Simulation summary

- C1 Ca2 In1 Ir1 (space group P4/mmm): r2SCAN meta-GGA density of electronic states at ε_F 0.24 per eV per atom